Computed values

crystal & case & method & remark & result \\
\hline
Cl_O in the TiN(001)/a-HfO2/TiN(001) stack & 8.5 Å from the electrode's outer plane at interface 1, in the amorphous HfO2, at a site bonded to 3 Hf, 8.6×10¹³ per cm² & hybrid DFT (HSE06) & one site in one model; includes a wider rearrangement of the stack; not checked against measurements & formation energy at the electrode's Fermi level (against Cl2 molecules and O2 molecules) 4.82 eV \\
a Ta vacancy in a stack of amorphous SiO2 between TaN(001) electrodes with 4.0 more O per nm² & in the electrode's outer plane at interface 1, at a site bonded to 5 N + 1 O, 8.0×10¹³ per cm² & LAK & one site in one model; includes another atom's leaving its site; not checked against measurements & formation energy at the electrode's Fermi level (against bcc Ta) -0.52 eV \\
carbon on the oxygen site in an amorphous HfO2/amorphous SiO2 stack between TiN(001) electrodes with 1.7 excess oxygen atoms per nm² & 10.6 Å from the electrode's outer plane at interface 1 (with the amorphous HfO2) and 1.6 Å from the boundary between the oxides, in the amorphous HfO2, at a site bonded to 3 Hf, 8.6×10¹³ per cm² & DFT (r2SCAN) & one site in one model; includes a wider rearrangement of the stack; a lone defect's would differ; not checked against measurements & formation energy at the electrode's Fermi level (against graphite and O2 molecules) 5.36 eV \\
Si on Hf's site in a stack of monoclinic HfO2(001) between TaC(001) electrodes & 3.2 Å from the electrode's outer plane at interface 1, in the monoclinic HfO2, at a site bonded to 1 C + 5 O, 7.5×10¹³ per cm² & DFT (r2SCAN) & one site in one model; the defect moves or rebonds away from this site; includes another atom's leaving its site; includes a wider rearrangement of the stack; not checked against measurements & formation energy at the electrode's Fermi level (against Si and hcp Hf) 2.07 eV \\